First-principles data

We ran ωB97X-D3(BJ) on the reaction of Rh(CH2CHCH2)3 with SiH2Cl2 to form Rh(CH2CHCH2)2(SiHCl2) and CH3CHCH2 in the gas phase and found that its S(products) − S(reactants) at 298 K and 1 bar is 19.3 J/(mol K) and its zero-point vibrational energy contribution to the heat of reaction is 3.0 kJ mol⁻¹.
When the abstraction reaction AlH(CH3)2 + Cl → Al(CH3)2 + HCl in the gas phase is calculated with ωB97X-D3(BJ), the S(products) − S(reactants) at 298 K and 1 bar is 15.5 J/(mol K) and the zero-point vibrational energy contribution to the heat of reaction is -1.2 kJ mol⁻¹.